Computed values

Ag₂CsCuNa₂Sb₂ (C2/m, No. 12) by DFT-HSE06 -> calculated band gap 1.0 eV
ZrW2B3 (Cmcm), (041) surface by DFT-r2SCAN -> surface energy 3.0 J/m²
Ca₃MgTe₄ (I4/mmm, No. 139) by r²SCAN+rVV10 -> density 4.44 g/cm³, cohesive energy 3.97 eV/atom
Hf₃ReSi₃ (Cmcm, No. 63) by DFT-r2SCAN -> volume 17 Å³ per atom
C₄H₂BN (R3m, No. 160) by r²SCAN+rVV10 -> density 2.28 g/cm³, energy above competing phases 41 meV/atom, cohesive energy 6.22 eV/atom
Li2FeO2 (C2/m) by r²SCAN+U -> shear modulus 65 GPa, Young's modulus 162 GPa
Be₃CoCuO₅ (P6₃mc, No. 186) by r²SCAN+U -> volume 8 Å³ per atom
Hg3Ga2S6 (P21) by DD-r²SCANH with spin-orbit coupling -> excess of the least direct gap over the band gap by DD-r2SCANH 0.00 eV
GdIn₇Se₂₀ (P2₁, No. 4) by r²SCAN+rVV10 -> density 5.27 g/cm³, energy above competing phases 76 meV/atom, cohesive energy 3.29 eV/atom
LiO₆RhSi₂ (100) surface (C2/c, No. 15) by DFT-r2SCAN (remark: may be polar) -> surface energy 1.4 J/m²
nickel iodate (Ni(IO₃)₂) (P3, No. 143) by DFT-r2SCAN -> formation energy -0.5 eV per atom; vs experimental value: Ni(IO3)2 (phase not stated): formation enthalpy = -489.1 kJ/mol (298 K)
BiLiMgMoO₆ (Pnma, No. 62) by DFT-r2SCAN -> electron self-trapping energy 0.83 eV, depth of the self-trapped electron's level 1.93 eV, self-trapping energy of an electron on a metal or metalloid 0.83 eV
Ca₃Lu₂Nb₂O₁₂Yb (P1, No. 1) by DFT-r2SCAN -> bulk modulus 160 GPa
InN₂Y (P3m1, No. 156) by DFT-r2SCAN -> density 6.27 g/cm³, energy above competing phases 104 meV/atom, cohesive energy 4.95 eV/atom
Al₂La₁₀N₅ (P4/mmm, No. 123) by DFT-PBEsol -> calculated band gap 0.0 eV
H₃ILi₂O₆ (P2₁/m, No. 11) by r²SCAN+rVV10 -> calculated band gap 3.2 eV
K₂O₃Zn₂ (P2₁/c, No. 14) by DFT-r2SCAN -> magnetic moment 0.0 μB per atom
Be8Ge8P15N (P1), (1-10) surface by DFT-r2SCAN -> surface energy 1.1 J/m²
CaNi₄Sn₂ (I4/mcm, No. 140) by DFT-r2SCAN -> formation energy -0.3 eV per atom
Al₃Co (001) surface (C2/m, No. 12), no spin by DFT-r2SCAN -> work function 4.2 eV
AlCuP₄Si₂ (001) surface (I4̄, No. 82) by r²SCAN+rVV10 (remark: may be polar) -> surface energy 1.4 J/m²
Sb₄Se₅Te (P2₁/c, No. 14) by r²SCAN+rVV10 -> volume 29 Å³ per atom
Al₄Ga₂O₉ (P3c1, No. 158) by DFT-r2SCAN -> electronic permittivity by r2SCAN 3.36
Bi₂K (Cmcm, No. 63) by r²SCAN+rVV10 -> magnetic moment 0.0 μB per atom